When Sn₅Ge₃ (tin germanide) in Cm is calculated with r²SCAN, the lattice constant a is 16.30 Å, the lattice constant b is 4.403 Å, the lattice constant c is 7.630 Å, the density is 5.543 g/cm³, the mean distance to the nearest neighbour is 2.635 Å and the β of the conventional cell is 117.4 °.
We ran PBE on NaLiNb2Se6 in R32 (at 1.5 GPa) and found that its lattice constant a is 6.891 Å, its lattice constant c is 16.83 Å, its density is 4.964 g/cm³, its mean distance to the nearest neighbour is 2.560 Å, its shortest distance from Se to its first shell of neighbours is 2.528 Å and its longest distance from Se to its first shell of neighbours is 2.787 Å.
We ran PBEsol on the Nb-Al compound NbAl₂ in I4/mmm (at 3 GPa) and found that its lattice constant a is 3.069 Å, its lattice constant c is 10.05 Å, its density is 5.154 g/cm³, its mean distance to the nearest neighbour is 2.712 Å, its shortest distance from Nb to its first shell of neighbours is 2.772 Å and its longest distance from Nb to its first shell of neighbours is 3.300 Å.
We ran LDA on LiAuSb (lithium gold antimonide) in P4/nmm and found that its lattice constant a is 4.604 Å, its lattice constant c is 5.982 Å, its density is 8.530 g/cm³ and its mean distance to the nearest neighbour is 2.742 Å.
When Ta2NbPO10 in Pmm2 is calculated with PBEsol, the lattice constant a is 3.647 Å, the lattice constant b is 7.245 Å, the lattice constant c is 6.033 Å, the density is 6.726 g/cm³ and the mean distance to the nearest neighbour is 1.802 Å.
We ran PBE on NaScHf2O6 in I-42m (at 8 GPa) and found that its lattice constant a is 5.445 Å, its lattice constant c is 8.183 Å, its density is 7.132 g/cm³, its mean distance to the nearest neighbour is 2.126 Å, its shortest distance from Sc to its first shell of neighbours is 2.121 Å and its longest distance from Sc to its first shell of neighbours is 2.121 Å.
We ran PBE on the Y-Cr-In compound Y₁₂Cr₆In in R3̄ and found that its lattice constant a is 14.15 Å and its lattice constant c is 8.639 Å.
When Rb₅NaSe₃ (rubidium sodium selenide) in P6̄2m is calculated with r²SCAN, the lattice constant a is 9.275 Å, the lattice constant c is 4.956 Å, the density is 3.090 g/cm³ and the mean distance to the nearest neighbour is 3.163 Å.